First-principles data

Task: estimate the PBEsol result for a Ce substitutional on Nb (site 2 of 2) in triclinic bismuth niobate (substitution level 1/4).
Answer: lattice parameter a 5.475 angstrom, lattice parameter b 7.706 angstrom, c-axis length 7.837 angstrom, average distance from the impurity site to the 6 nearest atoms 2.250 angstrom and relative change in volume per atom 1.221 %

Q: What does r²SCAN give for HfRhCuZn (F-43m)?
A: The lattice parameter a is 6.213 angstrom.